First-principles data

crystal	system	functional	remark	Bader charge of the attacked Al [e]	Bader charge of the leaving O [e]
a-Al2SiO5	reaction Al-O + HCl → Al-Cl + H-O of one molecule with one Al-O bond, at one 1.81 Å bond picked as typical, with the attacked Al bonded to 4 O, and the leaving O to 1 Si and 2 Al at angles of 112° and 122° to the bond, before the molecule comes	r2SCAN+rVV10	a learned potential made the glass	2.50	-1.68